Formula  Space group  Functional  Result
CoPt2Si  Fmmm, #69  DFT (r2SCAN)  density ρ 14.77 g/cm3; E_hull (compound itself excluded from the hull) 139 meV per atom; energy of cohesion 5.63 eV per atom; DOS at the Fermi level 0.23 per eV per atom
NiCo3B2  Fmm2, #42  DFT (r2SCAN)  volume per atom 8.6 Å^3/atom